Calculated properties

ZnP2 (Pna21) by DFT (PBEsol) → electron effective mass 0.49 m_e
Al2 La1 O6 Y1 (Imm2) by r2SCAN meta-GGA → electron effective mass 0.77 m_e
ordered MgTe<sub>0.5</sub>S<sub>0.5</sub> (Cm) by LAK → electron effective mass 0.31 m_e
Na2Nb2Se3S (P3m1) by r2SCAN meta-GGA → electron effective mass 0.59 m_e
Ga2 In1 Se2 Te1 (Cm) by rev-vdW-DF2 (remark: doubtful: the gap is so narrow that the bands may be inverted) → electron effective mass 0.07 m_e
Al1 In1 N4 Sc2 (Pm) by GAM → electron effective mass 0.36 m_e
Al1 Ga1 In2 O6 (R-3) by DFT (PBEsol) → electron effective mass 0.23 m_e
Ca1 O6 Sr1 Zr2 (Pmn2<sub>1</sub>) by DFT-LDA → electron effective mass 0.81 m_e